Within PBEsol ΔSCF on r²SCAN+rVV10 geometries, a surface O atom (bonded to H and Si, and to Hf of the adsorbate; level with the adsorbate-free surface's top heavy atom) beside the adsorbed product of the step O-HfCl3* + tBuOH → O-HfCl2(OtBu)* + HCl (earlier: HfCl4 binds at O-H and loses Cl as HCl) on α-cristobalite SiO2(101) slab with single (Q3) silanols at a coverage of 4.9 nm⁻² (at a coverage of 0.61/nm²) (remark: its lab check passed, but had no case like this; the product may have lower forms) is found to have a core-level O 1s binding energy (from the vacuum level of the adsorbate-free surface, calibrated to one measured line) of 539.23 eV and a core-level O 1s binding-energy shift (relative to the substrate's own line) of 1.29 eV.